{"compound": "BaAu₂O₂", "space_group": "I4₁/amd", "method": "DFT (r2SCAN)", "conduction-band effective mass [m0]": 0.34}
{"compound": "AlGa3Se4", "space_group": "C2", "method": "r2SCAN+D4", "conduction-band effective mass [m0]": 0.25}
{"compound": "Rb₂AuBi", "space_group": "Cmcm", "method": "DFT (PBEsol)", "conduction-band effective mass [m0]": 0.20}
{"compound": "LaSi₂NbO₈", "space_group": "I-4", "method": "DFT (PBEsol)", "remark": "doubtful", "conduction-band effective mass [m0]": 3.57}
{"compound": "Mg2CdZnS4", "space_group": "R3m", "method": "r2SCAN+D4", "conduction-band effective mass [m0]": 0.30}
{"compound": "Tl₂AsPF₈", "space_group": "C2", "method": "SCAN+rVV10", "conduction-band effective mass [m0]": 1.39}
{"compound": "ordered CsSr₀.₅Ca₀.₅Cl₃", "space_group": "Fm-3m", "method": "DFT (r2SCAN)", "conduction-band effective mass [m0]": 0.41}
{"compound": "calcium zirconium oxide", "space_group": "Cmcm", "method": "optB88-vdW", "conduction-band effective mass [m0]": 0.81}
{"compound": "Li₂AgInCl₆", "space_group": "R3", "method": "DFT (r2SCAN)", "conduction-band effective mass [m0]": 0.53}
{"compound": "ordered Ti₀.₅Hf₀.₅S₁.₅Se₀.₅", "space_group": "P3m1", "method": "hybrid DFT (HSE06)", "conduction-band effective mass [m0]": 0.68}
{"compound": "LaAl₄AgS₈", "space_group": "R3m", "method": "DFT (PBEsol)", "conduction-band effective mass [m0]": 0.35}
{"compound": "Ag₂PbSnCl₆", "space_group": "R3", "method": "DFT (PBEsol)", "conduction-band effective mass [m0]": 0.94}
{"compound": "Ba3Sn2O7", "space_group": "Cmmm", "method": "r2SCAN+D3(BJ)", "conduction-band effective mass [m0]": 0.32}
{"compound": "TiSi₅C₆", "space_group": "P3m1", "method": "hybrid DFT (HSE06)", "conduction-band effective mass [m0]": 1.05}
{"compound": "KNaLiVTe₄", "space_group": "I-4", "method": "r2SCAN+D3(BJ)", "conduction-band effective mass [m0]": 0.87}
{"compound": "CsKTe", "space_group": "R-3m", "method": "DFT (r2SCAN)", "conduction-band effective mass [m0]": 0.33}
{"compound": "MgSnS₂", "space_group": "P3m1", "method": "WC", "conduction-band effective mass [m0]": 0.35}
{"compound": "Ti₂Pt₂GaSb", "space_group": "I-42d", "method": "DFT (LDA)", "remark": "doubtful", "conduction-band effective mass [m0]": 0.59}
{"compound": "ordered SnTe₀.₅S₀.₇₅Se₀.₇₅", "space_group": "P3m1", "method": "BEEF-vdW", "remark": "doubtful: it relaxed to a cell whose proportions differ from the given one's by over 8%", "conduction-band effective mass [m0]": 0.43}
{"compound": "Ga₂B₂P₃Sb", "space_group": "R3m", "method": "SCAN", "remark": "doubtful", "conduction-band effective mass [m0]": 0.23}
{"compound": "InGaTe₅", "space_group": "Cmc2₁", "method": "r2SCAN+D3(BJ)", "conduction-band effective mass [m0]": 0.30}
{"compound": "K2SCl4", "space_group": "I4/mmm", "method": "LDA (VWN)", "remark": "doubtful", "conduction-band effective mass [m0]": 0.82}
{"compound": "Ca₃AsIBr₂", "space_group": "P4/mmm", "method": "DFT (PBEsol)", "conduction-band effective mass [m0]": 0.32}
{"compound": "Cu₂HgSiS₄", "space_group": "I-42m", "method": "DFT (PBEsol)", "conduction-band effective mass [m0]": 0.13}